| crystal | symmetry | case | theory | result |
|---|---|---|---|---|
| trigonal SrNiTeO6 | P312, no. 149 | H_i⁰, 27-site supercell | PBEsol+DMFT | highest long-lived on-site d-electron moment in the paramagnetic (PM) phase 0.954 μ_B; largest equal-time local magnetic moment of any d shell 1.317 μ_B |
| MnGa12 | Im-3 | Cu substituting for Mn, 1 in 4 | PBEsol+DMFT | highest long-lived on-site d-electron moment in the paramagnetic (PM) phase 1.977 μ_B; largest equal-time local magnetic moment of any d shell 2.718 μ_B |
| HfTaMn2 | Fm-3m | - | PBEsol+DMFT | highest long-lived on-site d-electron moment in the paramagnetic (PM) phase 0.311 μ_B; largest equal-time local magnetic moment of any d shell 1.859 μ_B; quasi-particle mass in units of the bare band mass 1.350 |
| rhombohedral Hf3VTe8 | R-3m, no. 166 | - | PBEsol+DMFT | highest long-lived on-site d-electron moment in the paramagnetic (PM) phase 1.957 μ_B; largest equal-time local magnetic moment of any d shell 2.512 μ_B; quasi-particle mass in units of the bare band mass 2.701 |
| monoclinic AgTl2CrCl6 | C2/m, no. 12 | In_Tl, substitution level 1/8 | PBEsol+DMFT | highest long-lived on-site d-electron moment in the paramagnetic (PM) phase 3.102 μ_B; largest equal-time local magnetic moment of any d shell 3.261 μ_B |
| trigonal Hf6VAs2 | P31m, no. 157 | - | PBEsol+DMFT | highest long-lived on-site d-electron moment in the paramagnetic (PM) phase 0.219 μ_B; largest equal-time local magnetic moment of any d shell 1.877 μ_B |
| hexagonal TaCrGaC | P-6m2, no. 187 | Ga_Cr⁰, 32-site supercell | PBEsol+DMFT | highest long-lived on-site d-electron moment in the paramagnetic (PM) phase 0.786 μ_B; largest equal-time local magnetic moment of any d shell 2.116 μ_B |
| monoclinic Ti5SeS3 | Cm, no. 8 | - | PBEsol+DMFT | highest long-lived on-site d-electron moment in the paramagnetic (PM) phase 0.225 μ_B; largest equal-time local magnetic moment of any d shell 1.636 μ_B; quasi-particle mass in units of the bare band mass 1.251 |
| orthorhombic MnBiO4 | Cmmm, no. 65 | (010) surface plane, t_film = 13.5 Å | PBEsol+DMFT | highest long-lived on-site d-electron moment in the paramagnetic (PM) phase 3.048 μ_B; largest equal-time local magnetic moment of any d shell 3.216 μ_B |
| monoclinic Ni2Ge3O8 | C2/m, no. 12 | - | PBEsol+DMFT | highest long-lived on-site d-electron moment in the paramagnetic (PM) phase 1.899 μ_B; largest equal-time local magnetic moment of any d shell 1.927 μ_B |
| monoclinic Ru3CoAgAl5 | Cm, no. 8 | v_Ru⁰ (next to 1 Ag, 7 Al, 2 Co and 4 Ru), 30-site supercell | PBEsol+DMFT | highest long-lived on-site d-electron moment in the paramagnetic (PM) phase 1.730 μ_B; largest equal-time local magnetic moment of any d shell 1.939 μ_B |
| tetragonal Ti2TaNi2Al5 | P4/mbm, no. 127 | (101) surface plane, t_film = 5.3 Å | PBEsol+DMFT | highest long-lived on-site d-electron moment in the paramagnetic (PM) phase 0.215 μ_B; largest equal-time local magnetic moment of any d shell 1.663 μ_B; quasi-particle mass in units of the bare band mass 1.143 |